At the r2SCAN meta-GGA level, N_O + F near the interface of amorphous Al2O3 on amorphous InGaZnO4 (6.5 Å into the amorphous InGaZnO4 from interface 1) (remark: one site in one model; includes a wider rearrangement of the stack; an unsure charge correction; its depth differs with its charge; not checked against measurements) shows an E_bind of F (isolated-atom reference, positive = stable against loss of the atom), EF at the amorphous InGaZnO4 VBM of 4.88 eV and an energy required to remove the F atom to a free atom, with the Fermi level at midgap of amorphous InGaZnO4 of 4.12 eV.
According to HSE06 hybrid DFT, V_O–F complex near the a-SiO2/a-InGaZnO4 interface, model 2 (2.3 Å into the amorphous InGaZnO4 from interface 1) (remark: one site in one model; not checked against measurements) has an Eb(F) at constant q = +1 (vs. free F atom, Eb > 0 means bound) of 5.85 eV.